DFT results

1. Cs1 Cu4 Se3 (P4/mmm, no. 123): r2SCAN+rVV10 DOS near EF (about ±0.2 eV) 0.447 states/eV per atom
2. SnSi4Ge5 (I-4): HSE06@PBE computed minimum direct band gap 1.781 eV
3. chalcopyrite copper gallium diselenide, (001)-plane biaxial strain: +1%: PBE lattice strain Δd/d0 of the (001) planes -1.129 %
4. C1 Cu4 O6 Si1 (C2, no. 5): PBE (remark: doubtful) directionally averaged hole effective mass (harmonic mean) 3.251 m₀
5. AuAlAsCl (R3m): HSE06 computed minimum direct band gap 1.797 eV
6. Cd1 S4 Se1 Zn4 (R3m, no. 160), (0001)-plane biaxial strain: +1.5%: PET-MAD-S 1.6 (machine-learned potential) ΔE vs. the undeformed cell 3.819 meV atom⁻¹, average in-plane normal stress (+ tensile, − compressive) 1.869 GPa
7. Ge2STe (R-3m): PBEsol mean atomic volume 22.2 Å³ per atom
8. Bi1 Li1 S2 (Amm2, no. 38): PET-OMat-S (machine-learned potential) softest optical mode frequency at q = 0 (negative if unstable) -102.5 1/cm
9. Cd6 S3 Se2 Te1 (P31m, no. 157), +1.5% [1-100] uniaxial strain: Stillinger-Weber (force field) mean atomic volume 27.4 Å³ per atom
10. Ba2OsAlO6 (Fm-3m): PBEsol (remark: not the ground state) mean atomic volume 12.2 Å³ per atom
11. CdZnSeTe (R3m), -3.6% biaxial strain in the (10-10) plane, other dimensions held: PBE (remark: without LO-TO splitting) top zone-centre optical mode 221 1/cm
12. Hf1 Mo1 Se4 (P-3m1, no. 164): optB86b-vdW DOS near EF (about ±0.4 eV) 0.195 states/eV per atom